{"formula": "the gas-phase dissociative electron attachment e⁻ + SnMe3(CF3) → SnMe3 + CF3⁻", "xc": "ωB97M-V//ωB97X-D3(BJ)", "remark": "not checked against measurements", "thermochemical threshold energy at 0 K [eV]": 1.29}